When SiI2N(C(CH3)(NCH(CH3)2))(CH(CH3)2) adsorbed on Ni/Si-terminated NiSi(111) is calculated with rev-vdW-DF2, the longest Si-I bond length in the adsorbate is 2.71 angstrom.